Calculated properties

compound, space group, case, theory, result, experiment
gold gallium sulfide Au31GaS16, #166, without spin polarization, B3LYP, density ρ 8.66 g cm⁻³, -
HfZr2N4, Pnma, -, r2SCAN, density ρ 8.47 g cm⁻³; E_compound − E_competing phases 50 meV atom⁻¹; crystal binding energy relative to isolated atoms 7.05 eV/atom, -
Zr-In-Ga compound ZrIn2Ga, #139, -, r2SCAN, density ρ 7.86 g cm⁻³; E_compound − E_competing phases 13 meV atom⁻¹; crystal binding energy relative to isolated atoms 3.73 eV/atom; N(EF) 0.27 per eV per atom, -
potassium indium niobium fluoride KIn7Nb8F48, #148, -, r2SCAN, density ρ 3.41 g cm⁻³; E_compound − E_competing phases 23 meV atom⁻¹; crystal binding energy relative to isolated atoms 4.77 eV/atom, -
cesium manganese arsenide Cs2MnAs2, #72, -, r2SCAN, density ρ 4.26 g cm⁻³; E_compound − E_competing phases 91 meV atom⁻¹; crystal binding energy relative to isolated atoms 2.61 eV/atom; N(EF) 0.43 per eV per atom, -
Re-Ni compound Re3Ni, #194, -, r2SCAN, density ρ 18.89 g cm⁻³; E_compound − E_competing phases -100 meV atom⁻¹; crystal binding energy relative to isolated atoms 6.94 eV/atom; N(EF) 0.34 per eV per atom, -
Fe-Co-Ni compound FeCo4Ni8, #87, -, r2SCAN, density ρ 9.10 g cm⁻³; E_compound − E_competing phases 23 meV atom⁻¹; crystal binding energy relative to isolated atoms 4.71 eV/atom; N(EF) 0.67 per eV per atom, -
bismuth tantalum oxide Bi4Ta2O11, #2, -, r2SCAN, density ρ 9.22 g cm⁻³; E_compound − E_competing phases -2 meV atom⁻¹; crystal binding energy relative to isolated atoms 5.41 eV/atom, Bi4Ta2O11 (phase not stated): density = 9.306 g/cm³ (from XRD lattice parameters)
calcium silver selenide CaAg2Se2, #164, -, r2SCAN+rVV10, density ρ 6.05 g cm⁻³; E_compound − E_competing phases 25 meV atom⁻¹; crystal binding energy relative to isolated atoms 3.78 eV/atom, -
thulium actinium oxide TmAcO3, #62, -, r2SCAN, density ρ 9.55 g cm⁻³; E_compound − E_competing phases -33 meV atom⁻¹, -
WB4, P63/mmc, -, PBEsol, density ρ 9.23 g cm⁻³; E_compound − E_competing phases -11 meV atom⁻¹; N(EF) 0.10 per eV per atom, -
Y36Ir12CO11, #10, without spin polarization, r2SCAN, density ρ 7.73 g cm⁻³; crystal binding energy relative to isolated atoms 6.14 eV/atom; N(EF) 0.585 per eV per atom, -
sodium niobium oxide NaNb8O14, #55, -, r2SCAN, density ρ 5.84 g cm⁻³; E_compound − E_competing phases 24 meV atom⁻¹; crystal binding energy relative to isolated atoms 6.66 eV/atom; N(EF) 0.17 per eV per atom, -
lanthanum aluminum selenide La9Al5Se21, #146, -, HSE06, density ρ 5.45 g cm⁻³; E_compound − E_competing phases -14 meV atom⁻¹, -
fergusonite praseodymium orthoniobate, -, -, r2SCAN, density ρ 6.01 g cm⁻³; E_compound − E_competing phases -98 meV atom⁻¹, -
tantalum beryllium germanide Ta4BeGe, #124, -, r2SCAN, density ρ 14.19 g cm⁻³; E_compound − E_competing phases 18 meV atom⁻¹; crystal binding energy relative to isolated atoms 6.93 eV/atom; N(EF) 0.50 per eV per atom, -